Simulation summary

With scalar-relativistic LDA, we obtain for an isolated neutral Fe–Ni atom pair (b = 0 trajectory on the lowest electronic state found, as a function of relative translational energy) (remark: not checked against measurements) a minimum approach distance at an energy of 1000 eV of 0.520 Å and a minimum approach distance at an energy of 3000 eV of 0.3688 Å.
Calculations on an isolated neutral O–Tc atom pair (b = 0 trajectory on the lowest electronic state found, as a function of relative translational energy) with scalar-relativistic PBE0 (remark: not checked against measurements) yield a minimum approach distance at an energy of 1000 eV of 0.4395 Å and a minimum approach distance at an energy of 3000 eV of 0.2871 Å.
With scalar-relativistic CCSD(T), we obtain for an isolated neutral F–Ca atom pair (b = 0 trajectory on the lowest electronic state found, as a function of relative translational energy) (remark: not checked against measurements) a minimum approach distance at an energy of 1 eV of 1.402 Å, a minimum approach distance at an energy of 3 eV of 1.349 Å, a minimum approach distance at an energy of 10 eV of 1.217 Å, a minimum approach distance at an energy of 30 eV of 1.010 Å, a minimum approach distance at an energy of 100 eV of 0.767 Å and a minimum approach distance at an energy of 300 eV of 0.575 Å.
With scalar-relativistic Hartree-Fock, we obtain for a single gas-phase pair of neutral Au atoms (b = 0 trajectory on the lowest electronic state found, as a function of relative translational energy) (remark: not checked against measurements) a minimum approach distance at an energy of 1 eV of 2.155 Å, a minimum approach distance at an energy of 3 eV of 2.031 Å, a minimum approach distance at an energy of 10 eV of 1.825 Å, a minimum approach distance at an energy of 30 eV of 1.589 Å, a minimum approach distance at an energy of 100 eV of 1.303 Å and a minimum approach distance at an energy of 300 eV of 1.043 Å.
Calculations on an isolated neutral S–Pb atom pair (b = 0 trajectory on the lowest electronic state found, as a function of relative translational energy) with scalar-relativistic r2SCAN (remark: not checked against measurements; lacks spin-orbit coupling, which matters here) yield a minimum approach distance at an energy of 1 eV of 1.771 Å, a minimum approach distance at an energy of 3 eV of 1.714 Å, a minimum approach distance at an energy of 10 eV of 1.581 Å, a minimum approach distance at an energy of 30 eV of 1.380 Å and a minimum approach distance at an energy of 100 eV of 1.102 Å.
With scalar-relativistic ωB97M-V, we obtain for an isolated pair of neutral F and Se atoms (lowest electronic state found, head-on collision, by centre-of-mass energy) (remark: not checked against measurements) a minimum approach distance at an energy of 1 eV of 1.356 Å, a minimum approach distance at an energy of 3 eV of 1.305 Å, a minimum approach distance at an energy of 10 eV of 1.194 Å, a minimum approach distance at an energy of 30 eV of 1.042 Å, a minimum approach distance at an energy of 100 eV of 0.841 Å and a minimum approach distance at an energy of 300 eV of 0.636 Å.
Calculations on an isolated neutral C–Hf atom pair (b = 0 trajectory on the lowest electronic state found, as a function of relative translational energy) with scalar-relativistic Hartree-Fock (remark: not checked against measurements) yield a minimum approach distance at an energy of 300 eV of 0.637 Å, a minimum approach distance at an energy of 1000 eV of 0.4355 Å and a minimum approach distance at an energy of 3000 eV of 0.2888 Å.
With scalar-relativistic LDA, we obtain for an isolated neutral Ti–Mn atom pair (b = 0 trajectory on the lowest electronic state found, as a function of relative translational energy) (remark: not checked against measurements) a minimum approach distance at an energy of 1 eV of 1.313 Å, a minimum approach distance at an energy of 3 eV of 1.277 Å, a minimum approach distance at an energy of 10 eV of 1.193 Å, a minimum approach distance at an energy of 30 eV of 1.061 Å, a minimum approach distance at an energy of 100 eV of 0.867 Å and a minimum approach distance at an energy of 300 eV of 0.685 Å.
With scalar-relativistic Hartree-Fock, we obtain for an isolated neutral Sc–Pt atom pair (b = 0 trajectory on the lowest electronic state found, as a function of relative translational energy) (remark: not checked against measurements) a minimum approach distance at an energy of 300 eV of 0.856 Å, a minimum approach distance at an energy of 1000 eV of 0.633 Å and a minimum approach distance at an energy of 3000 eV of 0.450 Å.
With scalar-relativistic LDA, we obtain for an isolated neutral P–W atom pair (b = 0 trajectory on the lowest electronic state found, as a function of relative translational energy) (remark: not checked against measurements; lacks spin-orbit coupling, which matters here) a minimum approach distance at an energy of 1 eV of 1.627 Å, a minimum approach distance at an energy of 3 eV of 1.580 Å, a minimum approach distance at an energy of 10 eV of 1.467 Å, a minimum approach distance at an energy of 30 eV of 1.285 Å, a minimum approach distance at an energy of 100 eV of 1.033 Å and a minimum approach distance at an energy of 300 eV of 0.803 Å.
With scalar-relativistic ωB97M-V, we obtain for an isolated neutral Se–Hg atom pair (b = 0 trajectory on the lowest electronic state found, as a function of relative translational energy) (remark: not checked against measurements) a minimum approach distance at an energy of 1000 eV of 0.697 Å and a minimum approach distance at an energy of 3000 eV of 0.511 Å.
Calculations on an isolated neutral Xe–Au atom pair (b = 0 trajectory on the lowest electronic state found, as a function of relative translational energy) with scalar-relativistic PBE0 (remark: not checked against measurements) yield a minimum approach distance at an energy of 1000 eV of 0.778 Å and a minimum approach distance at an energy of 3000 eV of 0.572 Å.